{"formula": "Ag3AlGa2Se6", "sg": "P31m", "xc": "DFT (r2SCAN)", "hole conductivity effective mass (directional harmonic mean) [m_0]": 0.464}
{"formula": "Mg3ZnS2SeTe", "sg": "Pm", "xc": "vdW-DF3-opt1", "hole conductivity effective mass (directional harmonic mean) [m_0]": 0.384, "energy relative to the composition-weighted average of Zn4S2SeTe and Mg4S2SeTe in their Pm forms [meV per atom]": -18.69}
{"formula": "HfPtTi2S8", "sg": "P3m1", "xc": "r2SCAN+rVV10", "hole conductivity effective mass (directional harmonic mean) [m_0]": 1.337}
{"formula": "Pd3Nb2O8", "sg": "P-1", "xc": "DFT (r2SCAN)", "remark": "doubtful", "hole conductivity effective mass (directional harmonic mean) [m_0]": 1.605}
{"formula": "AlNbO4", "sg": "P2/c", "xc": "HISS", "remark": "doubtful", "hole conductivity effective mass (directional harmonic mean) [m_0]": 1.177}
{"formula": "Be2Al2Si2P3N3", "sg": "P1", "xc": "hybrid DFT (HSE06)", "remark": "doubtful", "hole conductivity effective mass (directional harmonic mean) [m_0]": 0.725}
{"formula": "CsRbPb2I6", "sg": "Pmn21", "xc": "DFT (r2SCAN)", "hole conductivity effective mass (directional harmonic mean) [m_0]": 0.923, "polycrystalline shear modulus in the Voigt-Reuss-Hill approximation [GPa]": 6.30, "aggregate Young's modulus Y (VRH) [GPa]": 16.28, "largest normal-mode wavenumber at the simulation cell's Brillouin-zone center [1/cm]": 116.8, "energy relative to the composition-weighted average of CsPbI3 and RbPbI3 in their Pnma forms [meV per atom]": -0.094, "VRH Poisson's ratio": 0.292}
{"formula": "K2SnPbF6", "sg": "Pm", "xc": "EV93", "remark": "doubtful", "hole conductivity effective mass (directional harmonic mean) [m_0]": 2.658}
{"formula": "ScIn2N3", "sg": "Imm2", "xc": "DFT-PBEsol", "hole conductivity effective mass (directional harmonic mean) [m_0]": 1.087, "polycrystalline shear modulus in the Voigt-Reuss-Hill approximation [GPa]": 45.75, "aggregate Young's modulus Y (VRH) [GPa]": 123.7, "VRH Poisson's ratio": 0.352, "longitudinal acoustic velocity (polycrystalline average) [km/s]": 5.866}
{"formula": "Mg2BN2Cl", "sg": "C2/c", "xc": "WC", "hole conductivity effective mass (directional harmonic mean) [m_0]": 1.835}
{"formula": "Hg2AsI2", "sg": "P-1", "xc": "r2SCAN+D3(BJ)-ATM", "hole conductivity effective mass (directional harmonic mean) [m_0]": 0.875}
{"formula": "Hf2PtS6", "sg": "P-3m1", "xc": "GLLB-SC", "hole conductivity effective mass (directional harmonic mean) [m_0]": 1.275}
{"formula": "ScSbGa2O6", "sg": "Pcc2", "xc": "DFT-PBEsol", "remark": "doubtful", "hole conductivity effective mass (directional harmonic mean) [m_0]": 1.607}
{"formula": "HfSi2C3", "sg": "P3m1", "xc": "MS0", "hole conductivity effective mass (directional harmonic mean) [m_0]": 0.510}
{"formula": "KNa2Au3P2", "sg": "R-3m", "xc": "DFT (r2SCAN)", "hole conductivity effective mass (directional harmonic mean) [m_0]": 0.237}
{"formula": "CsKGeCl6", "sg": "F-43m", "xc": "TM", "remark": "doubtful", "hole conductivity effective mass (directional harmonic mean) [m_0]": 1.528}
{"formula": "PdGeF6", "sg": "R-3m", "xc": "MS0", "remark": "doubtful: it relaxed to a cell whose proportions differ from the given one's by over 8%", "hole conductivity effective mass (directional harmonic mean) [m_0]": 2.614}
{"formula": "SrGaTlS4", "sg": "P4/nbm", "xc": "DFT (r2SCAN)", "hole conductivity effective mass (directional harmonic mean) [m_0]": 1.052}
{"formula": "Cd2Zn2TeS3", "sg": "Cm", "xc": "hybrid DFT (HSE06)", "remark": "doubtful", "hole conductivity effective mass (directional harmonic mean) [m_0]": 0.476}
{"formula": "PbHg2ZnTe4", "sg": "R3m", "xc": "DFT (r2SCAN)", "hole conductivity effective mass (directional harmonic mean) [m_0]": 0.464}
{"formula": "CdZnGeO4", "sg": "Pmc21", "xc": "DFT (r2SCAN)", "remark": "doubtful", "hole conductivity effective mass (directional harmonic mean) [m_0]": 2.444}
{"formula": "Rb2TaNbO6", "sg": "Imm2", "xc": "SOGGA", "remark": "doubtful", "hole conductivity effective mass (directional harmonic mean) [m_0]": 1.615}
{"formula": "NaCd2GaSe3S", "sg": "Cm", "xc": "DFT-PBEsol", "hole conductivity effective mass (directional harmonic mean) [m_0]": 0.328, "polycrystalline shear modulus in the Voigt-Reuss-Hill approximation [GPa]": 12.96, "aggregate Young's modulus Y (VRH) [GPa]": 35.37, "largest normal-mode wavenumber at the simulation cell's Brillouin-zone center [1/cm]": 332.7, "energy relative to the composition-weighted average of NaCd2GaS4 and NaCd2GaSe4 in their I-42m forms [meV per atom]": 1.479, "VRH Poisson's ratio": 0.364}
{"formula": "Cd2HgZnTe4", "sg": "P3m1", "xc": "DFT (r2SCAN)", "hole conductivity effective mass (directional harmonic mean) [m_0]": 0.159}